Simulation summary

r2SCAN run on Ca2PdO4 (#55) finished: net magnetization = 0.00 Bohr magnetons per atom
HSE06, with r2SCAN's spin-orbit correction run on chalcopyrite CuBSe2, wavelength: 355, thickness: 2000, diameter: 80, bias: 5, gap: HSE06, bands: semilocal finished: computed energy gap of the photodiode's absorbing layer = 2.36 eV